First-principles data

DFT-HSE06 run on CaCrP2O7 (space group P-1) finished: sizes of the largest moments within atomic spheres (Cr) = 3.12 μB
r2SCAN+rVV10 run on LiSnCl3 (space group R3c) finished: volume = 24 Å³ per atom
r2SCAN+U run on Cs2Cu3HfF12 (space group R-3m) finished: electrons per atom (filled shells, F 2p) = 5.7, band centre from the valence band top (filled shells, F 2p) = -2.80 eV
DFT-r2SCAN run on Ru2Si3 (space group Pbcn) finished: mean electron mass = 1.10 electron masses [expt.: electron mass = 3.9 m_e (orthorhombic, derived from temperature dependence of transport, Hall mobility and Seebeck)]
DFT-r2SCAN run on Sc3PdIn3Ge2 (space group P-62m) finished: field gradient Vzz (Ge) = -8.45 ×10²¹ V/m², field gradient's asymmetry (Ge) = 0.00, quadrupole coupling size (Ge) = 40.0 MHz, highest NQR line (Ge) = 6.67 MHz
r2SCAN+rVV10 run on RhTe5 (space group Cmmm) finished: interband ε2 (0.5 eV) = 31, interband ε2 (0.75 eV) = 71, interband ε2 (1 eV) = 49, interband ε2 (1.25 eV) = 51, interband ε2 (1.5 eV) = 31, interband ε2 (2 eV) = 20
DFT-r2SCAN run on UMn2Al10 (space group Cmcm) finished: nearest neighbours (Mn–Al) = 2.56 Å, nearest neighbours (Al–Al) = 2.61 Å, nearest neighbours (U–Al) = 3.13 Å
DFT-r2SCAN run on BaPdAgAu (space group R3m) finished: electrons per atom (filled shells, Au 5d) = 9.8, band centre from the Fermi level (filled shells, Au 5d) = -4.43 eV